{"compound": "2H-MoSe2", "space_group": "P63/mmc", "system": "interstitial Ni", "method": "DD-RSH-CAM", "remark": "a lower state may be missing; less sure for a partly filled d or f shell; this method missed its lab check", "E(+2/+1) - E_VBM [eV]": 0.85, "E_CBM - E(+2/+1) [eV]": 0.53, "E(+1/0) - E_VBM [eV]": 1.12, "E_CBM - E(+1/0) [eV]": 0.26}
{"compound": "O adatom on free-standing monolayer SnO", "method": "r2SCAN+rVV10+SOC", "remark": "one charge is never the lowest in HSE06 (negative U); such values missed their lab check", "E(+2/+1) - E_VBM [eV]": 0.09, "E_CBM - E(+2/+1) [eV]": 3.32, "ε(+2/+1) vs. vacuum [eV]": -5.77, "E(+1/0) - E_VBM [eV]": 0.24, "E_CBM - E(+1/0) [eV]": 3.16, "ε(+1/0) vs. vacuum [eV]": -5.62}
{"compound": "low quartz (silicon dioxide)", "system": "B atom occupying a Si lattice site complexed with an interstitial H atom, overall spin moment 1 μB when the defect charge is +1, 0 μB when it is 0", "method": "DD-r2SCAN", "E(+1/0) - E_VBM [eV]": 1.72, "E_CBM - E(+1/0) [eV]": 8.86}
{"compound": "polar orthorhombic hafnia", "space_group": "Pca21, No. 29", "system": "interstitial Co atom", "method": "G0W0@r2SCAN + r2SCAN relaxation energies", "remark": "a lower state may be missing; less sure for a partly filled d or f shell; the host's gap may be too narrow; not converged with the cell's size; not checked against measurements", "E(+3/+2) - E_VBM [eV]": 2.05, "E(0/-1) - E_VBM [eV]": 5.09}
{"compound": "Fe on W's site beside a vacancy of S in free-standing monolayer 2H-WS2", "method": "r2SCAN+rVV10", "remark": "such values missed their lab check", "E(-1/-2) - E_VBM [eV]": 2.44, "E_CBM - E(-1/-2) [eV]": -0.46, "ε(-1/-2) vs. vacuum [eV]": -3.51}
{"compound": "F-doped Janus 2H-MoSSe monolayer, F on the Se sublattice, free-standing", "method": "dielectric-dependent range-separated hybrid r2SCAN", "remark": "such values missed their lab check", "E(+1/0) - E_VBM [eV]": 1.28, "E_CBM - E(+1/0) [eV]": 1.32, "ε(+1/0) vs. vacuum [eV]": -5.06, "E(0/-1) - E_VBM [eV]": 2.33, "E_CBM - E(0/-1) [eV]": 0.26, "ε(0/-1) vs. vacuum [eV]": -4.00}
{"compound": "Ni_Hf point defect in suspended monolayer 1T-HfS2", "method": "r2SCAN+rVV10", "remark": "the carrier is lower when delocalised; such values missed their lab check", "E(+2/+1) - E_VBM [eV]": -0.34, "E_CBM - E(+2/+1) [eV]": 1.97, "ε(+2/+1) vs. vacuum [eV]": -7.05, "E(+1/0) - E_VBM [eV]": -0.57, "E_CBM - E(+1/0) [eV]": 2.19, "ε(+1/0) vs. vacuum [eV]": -7.28}
{"compound": "Se on W's site in free-standing monolayer WSSe (Janus 2H)", "method": "r2SCAN+rVV10", "remark": "such values missed their lab check", "E(+1/0) - E_VBM [eV]": 0.11, "E_CBM - E(+1/0) [eV]": 1.74, "ε(+1/0) vs. vacuum [eV]": -5.56, "E(0/-1) - E_VBM [eV]": 1.30, "E_CBM - E(0/-1) [eV]": 0.55, "ε(0/-1) vs. vacuum [eV]": -4.37}
{"compound": "wurtzite AlN", "space_group": "P63mc", "system": "Ir on Al's site", "method": "HSE06", "remark": "spin-orbit coupling matters here, and is left out; less sure for a partly filled d or f shell; a charge may not be stable; the host's gap may be too narrow", "E(-3/-4) - E_VBM [eV]": 5.49, "E_CBM - E(-3/-4) [eV]": 0.11}
{"compound": "ceria (cerium dioxide)", "space_group": "Fm-3m, No. 225", "system": "La atom occupying a Ce lattice site", "method": "DD-RSH-CAM", "remark": "less sure for a partly filled d or f shell; r2SCAN misplaces the host's 4f levels; this method missed its lab check", "E(+3/+2) - E_VBM [eV]": 1.06, "E_CBM - E(+3/+2) [eV]": 4.07, "E(+2/+1) - E_VBM [eV]": 1.32, "E_CBM - E(+2/+1) [eV]": 3.81, "E(+1/-1) - E_VBM [eV]": 1.50, "E_CBM - E(+1/-1) [eV]": 3.64}
{"compound": "α-Al2O3", "space_group": "R-3c", "system": "F on O's site next to N on O's site, in its lowest form at each charge", "method": "DD-r2SCAN", "remark": "the pair may not be bound; its two charges lie on unlike sites or axes; not checked against measurements", "E(+2/+1) - E_VBM [eV]": 1.67, "pressure coefficient of the (+2/+1) transition level relative to the valence band maximum [meV/GPa]": -12, "rate of change with pressure of EC − ET for the (+2/+1) level [meV/GPa]": 63}
{"compound": "4H-SiC", "space_group": "P63mc", "system": "interstitial C, net spin 2 μB at charge 0 and 1 μB at charge -1, in a metastable form at charge -1", "method": "HSE06", "remark": "the spin is unsure", "E(0/-1) - E_VBM [eV]": 2.80, "E_CBM - E(0/-1) [eV]": 0.34}
{"compound": "zinc-blende SiGe", "space_group": "F-43m", "system": "W on Si's site, an ordered alloy, net spin 2 μB at charge 0 and 1 μB at charge -1", "method": "r2SCAN", "remark": "the same atoms are lower as another defect; the spin is unsure; one charge would lose its carrier to a band; this method missed its lab check", "E(0/-1) - E_VBM [eV]": 0.84, "E_CBM - E(0/-1) [eV]": -0.07}
{"compound": "antimony atom replacing gallium in a free-standing GaS monolayer", "method": "r2SCAN+rVV10+SOC", "remark": "such values missed their lab check", "E(+2/+1) - E_VBM [eV]": 0.10, "E_CBM - E(+2/+1) [eV]": 2.71, "ε(+2/+1) vs. vacuum [eV]": -6.39, "E(+1/0) - E_VBM [eV]": 0.76, "E_CBM - E(+1/0) [eV]": 2.04, "ε(+1/0) vs. vacuum [eV]": -5.73}
{"compound": "rutile MgF2", "space_group": "P42/mnm", "system": "interstitial Cl", "method": "HSE06", "remark": "a lower state may be missing; the host's gap may be too narrow; this method missed its lab check", "E(+1/-1) - E_VBM [eV]": 3.35, "E_CBM - E(+1/-1) [eV]": 6.12}
{"compound": "N-doped amorphous In-Ga-O (one N_O, In:Ga = 1:5)", "system": "at an O site with original Ga–O bond lengths of 1.85, 1.90 and 1.91 Å", "method": "HSE06", "remark": "a learned potential made the glass; not checked against measurements, and a related check on crystals missed; one site in one model", "E(+1/-1) - E_VBM [eV]": 1.64}
{"compound": "α-germanium monoselenide", "space_group": "Pnma, No. 62", "system": "F atom occupying a Se lattice site", "method": "DD-RSH-CAM", "remark": "this method missed its lab check", "E(+1/-1) - E_VBM [eV]": 0.86, "E_CBM - E(+1/-1) [eV]": 0.44}
{"compound": "ferroelectric orthorhombic zirconium dioxide", "system": "interstitial Cl atom", "method": "HSE06", "remark": "a lower state may be missing; the guest may have taken a host atom's site; the host's gap may be too narrow; this method missed its lab check", "E(+1/-1) - E_VBM [eV]": 2.22, "E_CBM - E(+1/-1) [eV]": 3.31, "E(-1/-2) - E_VBM [eV]": 4.93, "E_CBM - E(-1/-2) [eV]": 0.60}
{"compound": "IGZO", "space_group": "P2/m, No. 10", "system": "Li atom occupying a Zn lattice site complexed with a N atom occupying an O lattice site, cation-ordered structure, lowest-energy configuration for each charge state", "method": "HSE06", "remark": "its two charges lie on unlike sites or axes; not checked against measurements", "E(+3/-1) - E_VBM [eV]": 1.31, "pressure coefficient of the (+3/-1) transition level relative to the valence band maximum [meV/GPa]": -23, "rate of change with pressure of EC − ET for the (+3/-1) level [meV/GPa]": 47}
{"compound": "alpha-TeO2", "space_group": "P41212", "system": "interstitial N", "method": "G0W0@r2SCAN + r2SCAN relaxation energies", "remark": "a lower state may be missing; the host's gap may be too narrow; not converged with the cell's size; not checked against measurements", "E(+3/0) - E_VBM [eV]": 1.85}
{"compound": "Hf_Mo-V_Te defect pair in a free-standing 2H-MoTe2 monolayer", "method": "HSE06", "remark": "such values missed their lab check", "E(-1/-2) - E_VBM [eV]": 1.29, "E_CBM - E(-1/-2) [eV]": 0.28, "ε(-1/-2) vs. vacuum [eV]": -3.93}
{"compound": "magnesia", "system": "Rh atom occupying a Mg lattice site", "method": "G0W0@r2SCAN + r2SCAN relaxation energies", "remark": "less sure for a partly filled d or f shell; the host's gap may be too narrow; a doubtful quasiparticle; not converged with the cell's size; not checked against measurements", "E(+2/+1) - E_VBM [eV]": 1.41}
{"compound": "B-tantala", "system": "Nb atom occupying a Ta lattice site", "method": "G0W0@r2SCAN + r2SCAN relaxation energies", "remark": "less sure for a partly filled d or f shell; the host's gap is unsure; not converged with the cell's size; not checked against measurements", "E(0/-1) - E_VBM [eV]": 4.50}
{"compound": "sodium atom replacing indium in a free-standing InSe monolayer", "method": "dielectric-dependent range-separated hybrid r2SCAN", "remark": "the same atoms are lower as another defect; such values missed their lab check", "E(0/-1) - E_VBM [eV]": 1.84, "E_CBM - E(0/-1) [eV]": 1.34, "ε(0/-1) vs. vacuum [eV]": -5.11, "E(+2/0) - E_VBM [eV]": 0.43, "E_CBM - E(+2/0) [eV]": 2.75, "ε(+2/0) vs. vacuum [eV]": -6.51}
{"compound": "α-silicon nitride", "space_group": "P31c, No. 159", "system": "Ga atom occupying a Si lattice site, at the 6c position, 4 × N at ⟨d⟩ = 1.73 Å", "method": "HSE06", "remark": "the host's gap may be too narrow; not checked against measurements", "E(0/-1) - E_VBM [eV]": 0.77, "E_CBM - E(0/-1) [eV]": 5.36}
{"compound": "H_ad–Re_Mo complex, free-standing 2H-phase MoS2 single layer", "method": "HSE06", "remark": "such values missed their lab check", "E(+2/+1) - E_VBM [eV]": 0.23, "E_CBM - E(+2/+1) [eV]": 1.99, "ε(+2/+1) vs. vacuum [eV]": -6.14, "E(+1/0) - E_VBM [eV]": 0.74, "E_CBM - E(+1/0) [eV]": 1.48, "ε(+1/0) vs. vacuum [eV]": -5.64}
{"compound": "Ge4Se3S", "space_group": "P-1, No. 2", "system": "C atom occupying a Se lattice site, chemically ordered alloy, 2i site, 3 Ge neighbors, mean bond length 2.57 Å", "method": "r2SCAN+rVV10 with HSE06 band edges", "remark": "a charge may not be stable", "E(0/-1) - E_VBM [eV]": 0.25, "E_CBM - E(0/-1) [eV]": 1.20, "E(-1/-2) - E_VBM [eV]": 0.29, "E_CBM - E(-1/-2) [eV]": 1.16}
{"compound": "adjacent Se vacancies on opposite sides of the layer in free-standing monolayer 1T-PtSe2", "method": "rev-vdW-DF2", "remark": "such values missed their lab check", "E(+1/0) - E_VBM [eV]": 0.11, "E_CBM - E(+1/0) [eV]": 1.19, "ε(+1/0) vs. vacuum [eV]": -5.75, "E(0/-1) - E_VBM [eV]": 1.20, "E_CBM - E(0/-1) [eV]": 0.10, "ε(0/-1) vs. vacuum [eV]": -4.66}
{"compound": "Ge on Sn's site beside a vacancy of S in free-standing monolayer 1T-SnS2", "method": "dielectric-dependent range-separated hybrid r2SCAN", "remark": "such values missed their lab check", "E(0/-1) - E_VBM [eV]": 3.12, "E_CBM - E(0/-1) [eV]": 0.47, "ε(0/-1) vs. vacuum [eV]": -4.91, "E(-1/-2) - E_VBM [eV]": 3.47, "E_CBM - E(-1/-2) [eV]": 0.11, "ε(-1/-2) vs. vacuum [eV]": -4.55}
{"compound": "an adatom of O on free-standing monolayer GeS (puckered)", "method": "dielectric-dependent range-separated hybrid r2SCAN", "remark": "the same atoms are lower as another defect; an unsure charge correction; such values missed their lab check", "E(0/-2) - E_VBM [eV]": 2.61, "E_CBM - E(0/-2) [eV]": 0.85, "ε(0/-2) vs. vacuum [eV]": -3.53}
{"compound": "gallium(III) nitride", "system": "Ir atom occupying a Ga lattice site, overall spin moment 1 μB when the defect charge is +1, 2 μB when it is 0", "method": "HISS", "remark": "this method missed its lab check", "E(+1/0) - E_VBM [eV]": 2.13, "E_CBM - E(+1/0) [eV]": 1.93}
{"compound": "interstitial oxygen in amorphous indium gallium zinc oxide (In:Ga:Zn = 2:3:1)", "system": "where the defect of charge 0 is a peroxide species, first O coordinated to In at 2.13 and 2.19 Å, second to Ga at 2.00 Å and Zn at 2.01 Å", "method": "r2SCAN", "remark": "a learned potential made the glass; not checked against measurements, and a related check on crystals missed; one site in one model", "E(0/-2) - E_VBM [eV]": 0.84}